DFT results

formula	symmetry	method	bulk modulus [GPa]
Ga₂In₅Sb₇	R3m	PBEsol	45
Ir7Ru	P-6m2	r2SCAN	373
SiSnGe₂O₈	Imm2	PET-MAD-S 1.6 (machine-learned potential)	241
SnPt₂ZnSr	I4̄m2	PBEsol	100